Computed values

With HSE06 hybrid DFT, we obtain for CsRbLi2S2 in P4mm, tetragonal a computed band gap of 3.67 eV.
Calculations on Ti4AuC2Sb in P-6m2, hexagonal with HSE06 hybrid DFT yield a near-Fermi-level density of states (DOS, window half-width ≈ 0.2 eV) of 0.426 states/eV per atom.
Calculations on Ge6S5Te in C2/m, monoclinic with HSE06 hybrid DFT yield a computed band gap of 0.30 eV.
With TM, we obtain for FeNi2Cu in P4/mmm, tetragonal an atomic volume of 10.9 Å^3/atom.